Simulation summary

1. H scission step SiH2OC(CF3)(CHC(CF3)(O))* → SiHOC(CF3)(CHC(CF3)(O))* + H* on the (111) facet of Cu: optB88-vdW//rev-vdW-DF2 (remark: not checked against measurements) ΔE_rxn (species adsorbed separately) 0.22 eV
2. ordered Hf0.5Zr0.5O2 (Pc, #7), aluminum at the zirconium position (Al_Zr), polar orthorhombic phase, Hf and Zr in alternate (001) planes, charge 0, spin 1/2, about C1 symmetry, nucleus: O with 1 Al at 1.97 Å, 1 Hf at 2.35 Å and 1 Zr at 2.47 Å, with the most spin: r2SCAN on HSE06 geometries (remark: a lower, rearranged state exists; in a test radical the isotropic part was over 25% off the all-electron value) isotropic hyperfine parameter a for ¹⁷O -94.8 MHz, ¹⁷O dipolar hyperfine coupling T (A∥ = a_iso + 2T) -114 MHz
3. the fourth transition state in the aqueous cleavage of the Si-Si bond of SiH2(OH)-SiF3 (a cluster model of silicon) by HF2⁻, 3 further explicit waters, etchant at 1 mol/L, associative path; at this point: H transfer: ωB97M-V/SMD//B3LYP-D4 charge of the central Si in Knizia's intrinsic atomic orbital scheme 1.45 e, IAO partial charge of the leaving silicon atom 1.30 e
4. YCuAs2 (P4/nmm), r2SCAN structure: LAK a-axis ρ₀λ figure of merit in the constant-mean-free-path approximation 14.1 ×10⁻¹⁶ Ω m², resistivity–mean free path product for transport along c, constant-λ approximation 333 ×10⁻¹⁶ Ω m², resistivity-mean free path product ρλ in the constant-λ approximation (from the orientationally averaged conductivity) 20.7 ×10⁻¹⁶ Ω m²
5. OH-terminated amorphous SiO2 (4.1 OH nm⁻²), reaction O-H* + RuO4 → O-RuO3(OH)* at a full inhibitor layer of butyltrihydroxysilane (bound by Si(nBu)(OH)3 + H* → SiC4H11O2* + H2O; 2.8 per nm²), 1.45 nm² cell: optB88-vdW//r2SCAN+rVV10 (remark: not checked against measurements; one patch of a glass that a learned potential made; the slab has a lower form) ETS − E(separated reactants) 0.99 eV, activation energy Ea referenced to the adsorbed state 1.50 eV, change in transition-state energy due to the inhibitor (inhibited − uninhibited, most favorable site on each) 0.46 eV, reaction energy from the separated reactants to the adsorbed products 0.78 eV
6. aqueous [NbO(C3H2O4)(OH)(H2O)2], distorted octahedral, singlet, ligand bound by 2 carboxyl O; ligand, in any protonation state: malonate: B3LYP-D4/C-PCM with no outer waters minimum Nb–O_carboxyl bond distance 2.008 Å, d_max(Nb–O_carboxyl) 2.073 Å, Nb–O_oxo distance 1.721 Å, Nb–O distance to the hydroxido ligand 1.930 Å, min. Nb–water bond length 2.193 Å, longest Nb–O(aqua) distance 2.369 Å
7. β-Si3N4(0001) functionalized with Si-H (6.0 nm⁻²) and NH (6.0 nm⁻²), Mo(CO)6 adsorbed, 1.50 nm² cell: HSE06-D3(BJ)//r2SCAN+rVV10 (remark: not checked against measurements) adsorption energy for molecular (undissociated) adsorption, negative if favorable -0.59 eV
8. hydrogen-covered silicon (001) 2×1 surface, reaction H(g) + H* → H2(g) (abstraction by a radical) at a surface Ge atom next to Ge, 2.36 nm² cell: r2SCAN+rVV10 (remark: not checked against measurements) net reaction energy including product desorption, from separated reactants to separated products -1.45 eV, energy change from separated reactants to products still adsorbed on the surface -1.47 eV, energy needed to release the adsorbed product into the gas phase 0.02 eV
9. adlayer of Cp on Mo(111), 1.55 nm² cell: rev-vdW-DF2 (remark: not checked against measurements) integral formation energy per adsorbate at 0.6 nm⁻², CH4(g)/H2(g) references 3.60 eV, integral formation energy per adsorbate at 1.3 nm⁻², CH4(g)/H2(g) references 3.79 eV, integral formation energy per adsorbate at 1.9 nm⁻², CH4(g)/H2(g) references 3.87 eV, integral formation energy per adsorbate at 2.6 nm⁻², CH4(g)/H2(g) references 4.02 eV, integral formation energy per adsorbate at 3.9 nm⁻², CH4(g)/H2(g) references 4.40 eV, integral formation energy per adsorbate at 4.5 nm⁻², CH4(g)/H2(g) references 4.69 eV
10. Ti-site-substituted CaTiO3 in the perovskite structure (7 Hf per 8 f.u.), one quasi-random cell, stress-free, space group P-1: r2SCAN+rVV10 (remark: not checked against measurements) effective coordination number (ECoN) of Hf 6, largest hafnium shift from the ideal position 0.00 Å, mean Ti–X distance (X = bonded atom) 1.989 Å, shortest Ti–ligand distance 1.986 Å, effective coordination number (ECoN) of Ti 6, largest titanium shift from the ideal position 0.00 Å
11. the aqueous equilibrium [AlCl2(H2O)4]⁺ ⇌ [AlCl2(OH)(H2O)3] + H⁺: LC-ωPBE-D3(BJ)/SMD//B3LYP-D4 with no outer waters and a literature proton hydration energy (remark: the same calculation in ωB97M-V/SMD missed its lab check; the method's mean absolute error on like measurements is 4.1 log units; a structure keeps a stray imaginary mode) pKa value at 25 °C 4.1
12. gas-phase reaction AsH2(iBu) → AsH + isobutane: ωB97M-V//PBE0-D3(BJ) (remark: not checked against measurements) reaction enthalpy ΔHr at T = 298 K 117.7 kJ mol⁻¹, ΔrG (298 K, 1 bar) 77 kJ mol⁻¹, ΔrG (500 K, 1 bar) 49 kJ mol⁻¹, ΔrG (700 K, 1 bar) 21 kJ mol⁻¹
13. Si(111) surface with each outermost Si atom capped by one H atom, surface Si atom (bonded to 3 Si, and to F of the adsorbate; level with the adsorbate-free surface's top heavy atom; one of 2 alike) beside reacted ClF3 (split into ClF (with no bond to the surface) and 2 × F (on Si)), coverage 0.87 per nm²: r2SCAN+rVV10 (remark: other products may be lower) smallest bond length d(Si–Si) 2.34 Å, largest bonded Si–Si distance 2.35 Å, d(Si–F_ads) 1.61 Å
14. dissociation of gaseous SeH(NCO)⁻ into SeH⁻ and NCO: ωB97M-V//ωB97X-D3(BJ) (remark: not checked against measurements) reaction energy for dissociation at 0 K 1.90 eV
15. InGaZnO4 (P2/m), interstitial F next to interstitial H, Ga and Zn ordered in rows, charge +1, spin 1/2, about C1 symmetry, nucleus: O with 1 Ga at 1.91 Å and 2 Zn at 2.01 to 2.02 Å, with the most spin: HSE06 (remark: a lower, rearranged state exists) p-orbital spin population in the atom's PAW sphere 0.504 electrons
16. H2O + SiH(GeH3)2(SiH3) reaction yielding SiH(OH)(GeH3)2 + SiH4 in water, undissociated molecules at 1 mol/L in pure water, no explicit solvent: ωB97M-V/SMD//B3LYP-D4 (remark: checked against only a few measurements) reaction free energy at 25 °C -63.8 kJ mol⁻¹, electronic energy of reaction -46.5 kJ mol⁻¹
17. 1T-Ta2CS2 (P-3m1), r2SCAN structure: r2SCAN (remark: without dispersion, so weakly bound layers or chains may lie too far apart) a-axis ρ₀λ figure of merit in the constant-mean-free-path approximation 13.7 ×10⁻¹⁶ Ω m², resistivity–mean free path product for transport along c, constant-λ approximation 437 ×10⁻¹⁶ Ω m², resistivity-mean free path product ρλ in the constant-λ approximation (from the orientationally averaged conductivity) 20.2 ×10⁻¹⁶ Ω m²
18. the reaction CH3C(CH3)NH* → CH3C(CH3)N* + H* on Si-terminated Mo3Si(110): harmonic transition-state theory on optB88-vdW//rev-vdW-DF2 (remark: the same calculation in rev-vdW-DF2 missed its lab check on barriers) log10(kf/s⁻¹) at 200 °C 3.9, log10(kf/s⁻¹) at 300 °C 5.8, log10(kf/s⁻¹) at 400 °C 7.2, log10 of the reverse reaction rate per site in s⁻¹ at unit coverages and 300 °C 3.4, log₁₀ of the surface reaction probability per collision from the gas phase at 300 °C -1.3
19. wurtzite GaN co-doped with Ca (25% of cation sites) and Ta (12.5% of cation sites), stress-free, one quasi-random Ga30Ca12Ta6N48 cell: r2SCAN+rVV10 volume per cation site 26.33 Å^3, unit-cell c/a ratio 1.611, u_avg (wurtzite internal parameter) 0.3837
20. isolated slab with 6 metal-atom layers built from bulk P42/nmc ZrO2 in the (001) orientation, indexed on a 3.6 × 3.6 × 5.2 Å cell, with 1 HF taken up on each face per 26 Å² cell: r2SCAN+rVV10 (remark: not checked against measurements; the film left that phase as it relaxed, and what it became depends on the search) surface excess energy per unit area relative to the parent crystal and gaseous HF at 0 K, averaged over both sides 0.125 J/m2, relative energy ΔE taking the bulk m-phase (P21/c) and isolated HF at 0 K as zero 94.5 meV per cation, ΔE_ads per HF vs. the bare slab (exothermic if negative) -2.458 eV
21. α-AlF3(11-20), reaction Al(acac)3* → Al vacancy + Al(acac)3(g) at a top Al atom (originally bonded to 5 F), 1.39 nm² cell: RPBE//r2SCAN+rVV10 (remark: not checked against measurements; a state may be metastable) ΔE_des of the etch product -0.22 eV
22. amorphous In-Ga oxide (In:Ga = 1:2), O atom (bonded to 2 In and 1 Ga; to 2 In and 2 Ga without the defect; 1.49 Å from the defect) at an O vacancy (charge +2; the missing O was bonded to 1 In and 2 Ga; nearest metals In at 1.9 Å, Ga at 2.0 Å, Ga at 2.1 Å, In at 3.3 Å and In at 3.4 Å): LAK on r2SCAN geometries (remark: such values missed their lab check; a learned potential made the glass; includes a lasting rearrangement of the glass) ¹⁷O quadrupolar coupling constant C_Q 7.38 MHz
23. free-standing Al2O3(001) (θ parent phase, C2/m, thickness of 6 cation layers), indexed on a 11.8 × 2.9 × 5.6 Å cell, 2×1 cell, with 1 × (3 O replaced by 2 N) on each face per 34 Å² cell: one-shot HSE06 on r2SCAN+rVV10 orbitals and geometries (remark: not checked against measurements) surface energy γ (mean of both faces, relative to the crystal and free NH3 and H2O at 0 K) 4.29 J/m2, energy relative to the bulk α (corundum, R-3c) phase and free NH3 and H2O at 0 K 807.3 meV per cation, energy of the crystal that it was cut from relative to the bulk α (corundum, R-3c) phase 45.1 meV per cation, formation energy from the clean slab per 2 N substituted for 3 O (NH3 consumed, H2O released, negative if exothermic) 4.130 eV, IE shift vs. bare film (from bulk Ev, avg. of both faces) -0.37 eV
24. RhAl (Pm-3m, #221), niobium on an aluminum site at an antiphase domain boundary lying on (110), with a shift of 1/2[1-11], after sliding sideways from the ideal structure: r2SCAN Bader charge on Nb at the site closest to the fault plane 1.38 e, shortest interatomic distance from Nb at the site adjacent to the fault plane (closest site) 2.534 Å, Q_Bader(Nb), far from the fault 1.45 e, dNN(Nb) far from the fault 2.608 Å, relaxation volume Ω_rel in the bulk-like region distant from the fault 7.6 Å^3
25. single Al adatom on the Al_0.75Ge_0.25 surface alloy on Al(111) (alloyed in the top layer only): r2SCAN+rVV10 (remark: the added element's arrangement is assumed) energy change on exchange with a top-layer atom -1.005 eV
26. *SiCl2SiCl3 → *SiCl3 + *SiCl2 on the Si-terminated (111) facet of NiSi2: rev-vdW-DF2 (remark: this method missed its lab check; further bonds break past the saddle) activation barrier relative to the adsorbed reactant 0.56 eV
27. Ti on the Ni site at the (101) twin boundary in MnP-type NiSi, one solute atom per 1.01 nm²: PBEsol (remark: not checked against measurements; the fracture surfaces are metastable) Rice-Wang change in work of separation per solute atom, solute at its most stable site on either fracture surface (negative if embrittling) -1.04 eV
28. gas-phase dissociative electron attachment e⁻ + HfCpH3 → HfH3⁻ + Cp: CCSD(T)//ωB97X-D3(BJ) (remark: not checked against measurements; a ground state's spin is unsure; spin-contaminated) thermochemical reaction threshold ΔE(0 K) 4.39 eV
29. W (Im-3m), Ca on W's site: r2SCAN Ω_rel (supercell size: 216 sites) 5.2 Å^3, distance from the point-defect atom to the closest tungsten atom 2.82 Å, net atomic charge of the Ca defect atom from Bader analysis 1.07 e
30. gas-phase ion-pair formation e⁻ + Ir(MeCp)(CO) → Ir(CO)⁺ + MeCp⁻ + e⁻: ωB97M-V//ωB97X-D3(BJ) (remark: not checked against measurements; a ground state's spin is unsure) thermochemical reaction threshold ΔE(0 K) 9.97 eV
31. HfO2 (Pca2_1, #29), fluorine at the oxygen position (F_O), in its lowest form at each charge: r2SCAN (remark: not checked against measurements) defect relaxation volume in charge state -1 at EF = E_VBM 4.5 Å^3, relaxation volume for q = -1, EF at the CBM 2.7 Å^3, formation energy shift per percent of tensile biaxial (001) strain, q = -1, at EF = EV 11 meV/%, formation energy strain slope, uniaxial tension ∥ [100], q = -1, EF − E_VBM = 0 23 meV/%
32. the gas-phase dissociative ionization e⁻ + SiH2Me2 → SiH2Me + CH3⁺ + 2 e⁻: r2SCAN-D4//ωB97X-D3(BJ) (remark: not checked against measurements) thermochemical reaction threshold ΔE(0 K) 13.67 eV